First-principles data

chalcopyrite ZnSiAs2 [I-42d] was studied in HSE06, where its calculated minimum direct energy gap equals 1.75 eV. Measurements on it find a smallest direct gap of 2.13 eV (chalcopyrite, 298 K).